DFT results

An O atom (bonded to 2 In and 1 Ga; 3.71 Å from the defect) at an O vacancy (charge 0; the missing O was bonded to 2 In and 2 Zn; nearest metals Zn at 1.7 Å, In at 1.9 Å, In at 2.1 Å, Zn at 2.6 Å and Zn at 3.2 Å) in amorphous InGaZnO4 (cooled at 270 K/ps) was studied in DFT (r2SCAN) (remark: such values missed their lab check; a learned potential made the glass), where its ¹⁷O NMR quadrupolar coupling parameter C_Q equals 5.39 MHz and its EFG asymmetry parameter η equals 0.42.